Computed values

1. individual Al atom on the (110) surface of Ag: RPBE (remark: the same calculation in r2SCAN+rVV10 missed its lab check on barriers) ΔE_hop, easy direction 0.189 eV, hopping diffusion barrier along the second easiest direction 0.826 eV, energy barrier for the exchange mechanism with a surface atom 0.115 eV
2. single W atom adsorbed on Ti(0001) at a biaxial strain of −1.5%: r2SCAN+rVV10 (remark: not checked against measurements; functionals disagree on its spin) ΔE_hop, easy direction 0.056 eV
3. single Bi adatom on the diamond(111)–H surface at full termination, one H per top C site: rev-vdW-DF2 (remark: the same calculation in r2SCAN+rVV10 missed its lab check on barriers; a barrier under about 0.01 eV isn't resolved) ΔE_hop, easy direction 0.000 eV
4. individual Cr atom on the (111) surface of Cu: r2SCAN+rVV10 (remark: this method missed its lab check on barriers) ΔE_hop, easy direction 0.026 eV
5. lone cobalt adatom on a pseudomorphic Ru monolayer film on Ir(111): r2SCAN+rVV10 (remark: not checked against measurements; the program warned about an electronic state; the added element's arrangement is assumed) ΔE_hop, easy direction 0.257 eV
6. a single Al adatom on 4H-SiC(0001), with one H on each top Si atom: PBEsol (remark: the same calculation in r2SCAN+rVV10 missed its lab check on barriers) ΔE_hop, easy direction 0.067 eV
7. lone tungsten adatom on a pseudomorphic Cu monolayer film on Rh(111): RPBE (remark: not checked against measurements; the adatom is metastable, as it's lower once it enters or rearranges the surface; it may sink or react before it hops; it's partly embedded in the top layer; the added element's arrangement is assumed) ΔE_hop, easy direction 1.405 eV, energy barrier for the exchange mechanism with a surface atom 0.001 eV
8. a single Au adatom on Mo(100): RPBE (remark: the same calculation in r2SCAN+rVV10 missed its lab check on barriers) ΔE_hop, easy direction 0.327 eV, hopping diffusion barrier along the second easiest direction 0.387 eV